[r2SCAN] film of Zr2Si on Si(100), with Pt segregated at the interface: interfacial energy per unit area (γ_int) = 0.18 J m⁻²
[r2SCAN+rVV10 with HSE06 band edges] Cu2WS4 on InSe: conduction band step from InSe to Cu2WS4 = 0.220 eV
[r2SCAN+rVV10 with HSE06 band edges] BaTiO3(11-20) [R3m] deposited on La2O3(110) [Ia-3]: valence band step from La2O3 to BaTiO3 = -0.34 eV, conduction band step from La2O3 to BaTiO3 = -1.58 eV
[r2SCAN+rVV10] BeSiN2(010) [Pna21]/Na2Te(110) [Fm-3m] stack: work of separation = 0.59 J m⁻², minimum atom–atom distance between film and substrate = 2.39 Å, interface dipole barrier = 1.22 eV
[r2SCAN+rVV10 with HSE06 band edges] Ti3Al(20-21) [P63/mmc] contact on Ca3V2O8(11-2) [C2/m] (remark: this method failed a lab check: a barrier's change between two metals on one substrate): barrier height ΦBn = 0.52 eV, barrier height ΦBp = 4.48 eV
[r2SCAN+rVV10 with HSE06 band edges] Pt2Si(112) [I4/mmm] contact on BAs(110) [F-43m] (remark: this method failed a lab check: a barrier's change between two metals on one substrate): barrier height ΦBn = 1.38 eV, barrier height ΦBp = 0.37 eV
[HSE06] substitutional In on the Ga site at the Pd(001)/GaAs(001) interface, 1.56×10¹⁴ per cm² (remark: a coarse k-mesh; an idealized interface; the same calculation in r2SCAN failed its lab check on Si and Ge): dopant-induced shift of the electron Schottky barrier = 0.02 eV
[r2SCAN] film of CoSn2 on H-terminated diamond(100): interfacial energy per unit area (γ_int) = 0.52 J m⁻²
[r2SCAN with HSE06 band edges] film of VGe2 on InAlP2(110) (remark: this method failed its lab check): barrier height ΦBn = 1.09 eV, barrier height ΦBp = 1.14 eV
[r2SCAN] film of LaZn4 on GaSb(100): interfacial energy per unit area (γ_int) = -0.90 J m⁻²
[r2SCAN+rVV10] Ti2AlC(0001) [P63/mmc]/CuBr(110) [F-43m] stack (remark: this method failed a lab check: work of separation): work of separation = 2.74 J m⁻²
[r2SCAN] crystalline AuNb on amorphous Al2O3 with 4.5 O/nm² between them (remark: a learned potential made the glass; this method failed its lab check): EWF = 4.631 eV
[r2SCAN+rVV10] HoTl(111) [Pm-3m]/GeO2(101) [P42/mnm] stack (remark: this method failed a lab check: work of separation): work of separation = 4.29 J m⁻²
[r2SCAN+rVV10] I4/mmm In(101) on P21/c As2Se3(010) (remark: this method failed a lab check: work of separation): work of separation = 0.45 J m⁻²
[r2SCAN+rVV10] HfO2(101) [P42/nmc]/6H SiC(0001)B stack: work of separation = 2.28 J m⁻², minimum atom–atom distance between film and substrate = 1.48 Å, interface dipole barrier = -0.98 eV
[r2SCAN+rVV10] LaRh2(111) [Fd-3m]/Ta2N(0001) [P-31m] stack: work of separation = 3.67 J m⁻², minimum atom–atom distance between film and substrate = 2.61 Å, ΔΦ (LaRh2 relative to Ta2N) = -1.86 eV